DFT results

A C atom (bonded to H, O and 2 C) of intact adsorbed AlMe2(OiPr) on bare Cu(111) surface (adsorbed at a surface density of 0.67 × 10¹⁴ per cm²) was studied in r²SCAN+rVV10, where its bond length C-H equals 1.10 Å, its bond length C-O equals 1.43 Å, its bond length C-C equals 1.51 Å and its height above the adsorbate-free surface's top heavy atom equals 3.3 Å.

A C atom (bonded to H, C and 2 Co, and to Al of the surface) of intact adsorbed dicobalt hexacarbonyl tert-butylacetylene on clean RuAl(110) (adsorbed at a surface density of 1.00 × 10¹⁴ per cm²) was studied in r²SCAN+rVV10 (remark: partly dissociated, with a bond stretched by over 18%; at best metastable, as a reacted form is lower), where its bond length C-H equals 1.13 Å, its bond length C-C equals 1.40 Å, its shortest bond length C-Co equals 2.19 Å, its longest bond length C-Co equals 2.22 Å, its bond length C-Al (to the surface) equals 2.17 Å and its height above the adsorbate-free surface's top heavy atom equals 1.9 Å.

Within r²SCAN+rVV10, a C atom (bonded to 2 H, O and C; one of 5 alike) of intact adsorbed Ta(OEt)5 on surface-hydroxylated (0001) α-Al2O3 (areal density of bridging OH = 15.3 nm⁻²) (adsorbed at a surface density of 0.73 × 10¹⁴ per cm²) is found to have a bond length C-H of 1.10 Å, a bond length C-O of 1.42 Å, a bond length C-C of 1.52 Å and a height above the adsorbate-free surface's top heavy atom of 3.0 Å.

Within r²SCAN+rVV10, a C atom (in CH2; bonded to 2 H, and to C and Si of the surface) of reacted CH2 (turned into C2H5 (with CH3 from the slab, on Si)) on (101) surface of α-cristobalite SiO2 bearing 2.4 trimethylsiloxy and 2.4 OH groups per square nanometer (adsorbed at a surface density of 0.61 × 10¹⁴ per cm²) (remark: one of several forms of this termination; other products may be lower) is found to have a bond length C-H of 1.10 Å, a bond length C-C (to the surface) of 1.53 Å, a bond length C-Si (to the surface) of 1.89 Å and a height above the adsorbate-free surface's top heavy atom of -1.2 Å.

Within r²SCAN+rVV10, a C atom (in C5H3F6O2; bonded to H and 2 C) of reacted hexafluoroacetylacetone (enol) (turned into C5H3F6O2 (with H from the slab, on Si)) on Si(110), with one H on each top Si atom (coverage 0.80 per nm²) (remark: other products may be lower) is found to have a bond length C-H of 1.08 Å, a shortest bond length C-C of 1.34 Å, a longest bond length C-C of 1.50 Å and a height above the adsorbate-free surface's top heavy atom of 3.4 Å.

Within r²SCAN+rVV10, a C atom (bonded to 3 H and C; one of 2 alike) of intact adsorbed SiH3(NEt2) on Ir(111), with a quarter layer of O in fcc hollows (2×2) (coverage 0.98 per nm²) (remark: at best metastable, as a reacted form is lower) is found to have a bond length C-H of 1.09 Å, a bond length C-C of 1.52 Å and a height above the adsorbate-free surface's top heavy atom of 2.4 Å.

Within r²SCAN+rVV10, a C atom (in C5H16NSi2; bonded to 3 H and Si; one of 5 alike) of reacted SiMe3(NHSiMe3) (split into C5H16NSi2 (on Al and N) and CH3 (on Al)) on bare AlN(10-10) (coverage 0.59 per nm²) (remark: other products may be lower) is found to have a bond length C-H of 1.09 Å, a bond length C-Si of 1.87 Å and a height above the adsorbate-free surface's top heavy atom of 2.9 Å.

Within r²SCAN+rVV10, a C atom (bonded to 2 H, C and Si) of intact adsorbed Si(nPr)Cl3 on hydroxylated anatase TiO2(001), with 4.7 terminal OH per nm² (coverage 0.78 per nm²) (remark: the real surface's full reconstruction is left out) is found to have a bond length C-H of 1.10 Å, a bond length C-C of 1.53 Å, a bond length C-Si of 1.87 Å and a height above the adsorbate-free surface's top heavy atom of 1.8 Å.

A C atom (in CH3; bonded to 3 H, and to Au of the surface) of the adsorbed product of the step AlMe3 → AlMe2* + Me* on bare Au(111) surface (adsorbed at a surface density of 0.86 × 10¹⁴ per cm²) was studied in r²SCAN+rVV10 (remark: the real surface's full reconstruction is left out; the product may have lower forms), where its bond length C-H equals 1.09 Å, its bond length C-Au (to the surface) equals 2.11 Å and its height above the adsorbate-free surface's top heavy atom equals 2.3 Å.

A C atom (in CH3; bonded to 3 H, and to Al of the surface; one of 2 alike) of the adsorbed product of the step AlMe2* → AlMe* + Me* (earlier: AlMe3 monomer dissociates at its bond to Me) on bare Al(111) surface (adsorbed at a surface density of 0.91 × 10¹⁴ per cm²) was studied in r²SCAN+rVV10 (remark: the product may have lower forms), where its bond length C-H equals 1.09 Å, its bond length C-Al (to the surface) equals 2.01 Å and its height above the adsorbate-free surface's top heavy atom equals 2.6 Å.

A C atom (in C6H14N; bonded to H, N and 2 C; one of 2 alike) of the adsorbed product of the step Ge-H* + SiH3(NiPr2) → Ge-NiPr2* + SiH4 on germanium (100) surface in the 2×1 reconstruction with one hydrogen atom bonded to each dimer atom (adsorbed at a surface density of 0.78 × 10¹⁴ per cm²) was studied in r²SCAN+rVV10 (remark: the product may have lower forms), where its bond length C-H equals 1.09 Å, its bond length C-N equals 1.46 Å, its bond length C-C equals 1.53 Å and its height above the adsorbate-free surface's top heavy atom equals 3.0 Å.

A C atom (bonded to 3 H and C; C-C 1.52 Å) of intact adsorbed Ru(EtCp)2 on bare (0001) face of beta-Si3N4 (adsorbed at a surface density of 0.67 × 10¹⁴ per cm²) was studied in r²SCAN+rVV10 (remark: the surface is metastable, as it has a lower form; partly dissociated, with a bond stretched by over 18%), where its bond length C-H equals 1.09 Å and its height above the adsorbate-free surface's top heavy atom equals 5.8 Å.

A C atom (bonded to 2 H, C and Zn, and to Zr of the surface) of intact adsorbed ZnEt2 on hydroxylated monoclinic ZrO2(-111), with 4.5 bridging OH per nm² (coverage 0.75 per nm²) was studied in r²SCAN+rVV10 (remark: a bond of the surface opens), where its bond length C-H equals 1.10 Å, its bond length C-C equals 1.53 Å, its bond length C-Zn equals 2.06 Å, its bond length C-Zr (to the surface) equals 2.70 Å and its height above the adsorbate-free surface's top heavy atom equals 1.4 Å.

A C atom (in CH3O3S; bonded to 3 H and S) of the adsorbed product of the step OH* + MeSO3H → O3SMe* + H2O on hydroxylated β-Ga2O3(010) (5.8 terminal OH/nm², 5.8 bridging OH/nm²) (adsorbed at a surface density of 0.73 × 10¹⁴ per cm²) was studied in r²SCAN+rVV10 (remark: the product may have lower forms), where its bond length C-H equals 1.09 Å, its bond length C-S equals 1.76 Å and its height above the adsorbate-free surface's top heavy atom equals 2.0 Å.

A C atom (in C6H15O3Ti; bonded to H, O and 2 C; one of 2 alike) of the adsorbed product of the step O-Ti(OiPr)3* + H2O → O-Ti(OH)(OiPr)2* + iPrOH (earlier: Ti(OiPr)4 binds at O-H and loses OiPr as iPrOH) on OH-terminated m-HfO2(-111) (terminal OH: 2.3 nm⁻², bridging OH: 2.3 nm⁻²) (adsorbed at a surface density of 0.76 × 10¹⁴ per cm²) was studied in r²SCAN+rVV10 (remark: the product may have lower forms), where its bond length C-H equals 1.10 Å, its bond length C-O equals 1.45 Å, its shortest bond length C-C equals 1.51 Å, its longest bond length C-C equals 1.52 Å and its height above the adsorbate-free surface's top heavy atom equals 1.4 Å.

A C atom (in CH3; bonded to 3 H, and to In of the surface) of the adsorbed product of the step AlMe3 → AlMe2* + Me* on bare InAs(110) (coverage 0.64 per nm²) was studied in r²SCAN+rVV10 (remark: the product may have lower forms), where its bond length C-H equals 1.09 Å, its bond length C-In (to the surface) equals 2.17 Å and its height above the adsorbate-free surface's top heavy atom equals 1.7 Å.

Within r²SCAN+rVV10, a C atom (bonded to 2 H and 2 C; C-C 1.52 Å) of intact adsorbed BuSH on bare W(110) surface (adsorbed at a surface density of 0.88 × 10¹⁴ per cm²) (remark: at best metastable, as a reacted form is lower) is found to have a bond length C-H of 1.10 Å and a height above the adsorbate-free surface's top heavy atom of 4.1 Å.

A C atom (bonded to H, 2 C and Ru; one of 6 alike) of intact adsorbed Ru(EtCp)2 on bare Cu2O(111) (coverage 0.81 per nm²) was studied in r²SCAN+rVV10 (remark: another termination may be more stable; the surface is metastable, as it has a lower form), where its bond length C-H equals 1.08 Å, its shortest bond length C-C equals 1.42 Å, its longest bond length C-C equals 1.43 Å, its bond length C-Ru equals 2.20 Å and its height above the adsorbate-free surface's top heavy atom equals 2.6 Å.

Within r²SCAN+rVV10, a C atom (in C6H18N3Ti; bonded to 3 H and C; one of 2 alike) of the adsorbed product of the step N-Ti(NEtMe)3* + NH3 → N-Ti(NH2)(NEtMe)2* + HNEtMe (earlier: Ti(NEtMe)4 binds at N-H and loses NEtMe as HNEtMe) on TiN(111) with a complete NH monolayer at the would-be N positions (adsorbed at a surface density of 1.08 × 10¹⁴ per cm²) (remark: an idealized termination; the product may have lower forms) is found to have a bond length C-H of 1.09 Å, a bond length C-C of 1.53 Å and a height above the adsorbate-free surface's top heavy atom of 4.7 Å.

A C atom (bonded to H and 2 C; C-C 1.38 to 1.39 Å; one of 2 alike) of intact adsorbed pyridine on clean GaN(10-10) (adsorbed at a surface density of 1.01 × 10¹⁴ per cm²) was studied in r²SCAN+rVV10, where its bond length C-H equals 1.08 Å and its height above the adsorbate-free surface's top heavy atom equals 3.9 Å.

A C atom (in C5H2F6O2; bonded to H and 2 C) of reacted hexafluoroacetylacetone (enol) (inserted into a surface Ge-Si bond) on Si0.5Ge0.5(100), with OH on each dimer's Si and H on its Ge, on alternate sides of the row (coverage 0.82 per nm²) was studied in r²SCAN+rVV10 (remark: one random arrangement of the alloy; other products may be lower), where its bond length C-H equals 1.08 Å, its shortest bond length C-C equals 1.34 Å, its longest bond length C-C equals 1.50 Å and its height above the adsorbate-free surface's top heavy atom equals 0.9 Å.